When a substrate-free HfO₂ film 7 cation layers thick, cut parallel to the (001) plane of the tetragonal P42/nmc crystal (bare slab, Miller indices for a 3.6 × 3.6 × 5.2 Å cell) is calculated with r2SCAN+rVV10 (remark: not checked against measurements), the γ_surf (mean of both faces) is 1.77 J/m², the ΔE_tot w.r.t. the bulk P21/c phase is 530.1 meV per cation, the E(parent bulk) − E(monoclinic P21/c bulk) is 127.8 meV per cation and the magnitude of the vacuum-level offset between the two faces is 0.01 eV. When an m-Hf₀.₅Zr₀.₅O₂ (111) slab in vacuum (P21/c, 5 cation layers) (4 HF adsorbed on each side of the slab per 49 Å² cell, alternating Hf and Zr cation planes) is calculated with LDA on r2SCAN+rVV10 geometries (remark: not checked against measurements), the γ_surf (mean of both faces, relative to the crystal and free HF at 0 K) is -1.05 J/m², the E_form from bulk monoclinic P21/c and free molecular HF at 0 K is -322.2 meV per cation and the integral adsorption energy per HF, starting from the uncovered film (negative for exothermic uptake) is -2.012 eV. We ran PBEsol on r2SCAN+rVV10 geometries on a free-standing (110) slab of nonpolar orthorhombic (Pbcn) ZrO₂ with 4 cation layers (reference cell for hkl: 5.0 × 5.6 × 5.2 Å, adsorbate loading per face: 2 H₂O per 39 Å²) (remark: the same calculation in r2SCAN+rVV10 missed its lab check; the Pbcn crystal isn't quite a minimum; it may have no barrier to the lower form; only metastable) and found that its γ_surf (mean of both faces, relative to the crystal and free H2O at 0 K) is -0.04 J/m² and its integral adsorption energy per H₂O, starting from the uncovered film (negative for exothermic uptake) is -1.669 eV.